Calculated properties

In3B2SbAs4 (space group Imm2) by TM (remark: doubtful: it includes the strain energy of another functional's geometry) => ΔE_f 0.2 eV atom⁻¹
Mg2CuInS4 (magnesium copper indium sulfide) (space group I-42m) by r2SCAN-L => average electron effective mass 0.23 m0
V4FeS4 (vanadium iron sulfide) (space group I4/m) by PET-OMat-S (machine-learned potential) => ΔE_f -0.8 eV atom⁻¹
CoAg2Sb8 (cobalt silver antimonide) (space group P-1) by LDA (VWN) => electronic density of states near the Fermi level (within about 0.4 eV) 0.480 states/eV per atom